{"compound": "α-cristobalite SiO2(101) surface with 2.4 trimethylsiloxy and 2.4 OH groups per nm²", "system": "band of the umbrella of CH3 bonded to Si (3 modes per cell) at the reacting site before the step O-H* + HfCl4 → O-HfCl3* + HCl, 1.6 nm² cell", "method": "r²SCAN+rVV10", "remark": "such values missed their lab check in r2SCAN+rVV10; one of several forms of this termination", "intensity-weighted average harmonic wavenumber [cm-1]": 1268, "harmonic frequency with H replaced by D [cm-1]": 1007}